First-principles data

crystal; symmetry; case; functional; remark; change in the relaxed work of separation per Fe atom (its segregation energy from the crystal to the new surface, negative if it embrittles) [eV]; relative change in the relaxed work of separation (from the pure crystal's) [%]; relaxed work of separation (both faces together) [J/m²]
AlN (aluminum nitride); No. 186; cleavage along a (10-10) plane decorated with Fe interstitials, wurtzite phase, Fe areal density 1.62 nm⁻², i.e. 1 per 4 in-plane primitive cells, no net charge, cleavage between atomic layers separated by 1.79 Å, mixed Al/N termination on each side; r2SCAN+rVV10 on r2SCAN geometries; "not checked against measurements; may depend on the slab's thickness"; -4.63; -22.9; 4.04